* LaNiO3 [R-3c, No. 167], Ge on the Ni site, substituted fraction x = 1/8: optB88-vdW N(E) within ~0.4 eV of EF 0.296 states/eV per atom
* VMo4 [R-3m, No. 166], Nb on the vanadium site, substituted fraction x = 1/7: HSE06 N(E) within ~0.4 eV of EF 0.407 states/eV per atom
* Mn2CoIn [F-43m, No. 216], neutral antisite In on the Mn sublattice (next to 4 Co and 4 Mn), supercell of 32 atoms: r2SCAN (remark: doubtful: the run may have ended in a false, metastable or unconverged electronic or spin state) N(E) within ~0.4 eV of EF 0.638 states/eV per atom, DOS spin polarization near EF -26.06 %, net spin magnetisation per cell 12.56 μB, largest local spin magnetic moment μ_spin 4.143 μB
* Y6CSe5 [C2/m, No. 12]: HSE06 N(E) within ~0.4 eV of EF 0.353 states/eV per atom
* BaPd4BiP2 [P4/mmm, No. 123], As on the Bi site, substituted fraction x = 1/4: r2SCAN+SOC N(E) within ~0.4 eV of EF 0.563 states/eV per atom
* Ti2Pt3Ni3 [Pmmm, No. 47]: BEEF-vdW (remark: doubtful: the average over energy may be far from the value at the Fermi level itself, and can even change the other way) N(E) within ~0.4 eV of EF 0.666 states/eV per atom
* MgMoRh2 [P4/mmm, No. 123], Cd on the Mg site, substituted fraction x = 1/8: GAM N(E) within ~0.4 eV of EF 0.736 states/eV per atom
* rock-salt InAs, Ag on the In site, substituted fraction x = 1/16: r2SCAN+rVV10 N(E) within ~0.4 eV of EF 0.477 states/eV per atom
* fcc Cu: N12 N(E) within ~0.4 eV of EF 0.275 states/eV per atom
* TaPt [Pmma]: r2SCAN N(E) within ~0.4 eV of EF 0.726 states/eV per atom
* Pt5Zn6 [Immm, No. 71], neutral interstitial O, supercell of 33 atoms: PBEsol N(E) within ~0.4 eV of EF 0.257 states/eV per atom
* FePt5 [C2/m, No. 12], Co on the Pt site (site 2 of 3), substituted fraction x = 1/40: r2SCAN N(E) within ~0.4 eV of EF 0.856 states/eV per atom, largest local spin magnetic moment μ_spin 3.516 μB
* TaRuNi4 [F-43m, No. 216], Rh on the Ru site, substituted fraction x = 1/4: PBEsol N(E) within ~0.4 eV of EF 1.253 states/eV per atom, DOS spin polarization near EF -7.30 %, net spin magnetisation per cell 2.907 μB, largest local spin magnetic moment μ_spin 0.218 μB
* CaMg11Pd [C2/m], Cd substituting for Mg (next to 10 Mg), 9.09% Cd: LAK N(E) within ~0.4 eV of EF 0.419 states/eV per atom
* Sc3CoIn [P63/mmc]: LDA N(E) within ~0.4 eV of EF 0.899 states/eV per atom
* YTa15Se8 [I4mm, No. 107]: vdW-DF2 N(E) within ~0.4 eV of EF 0.561 states/eV per atom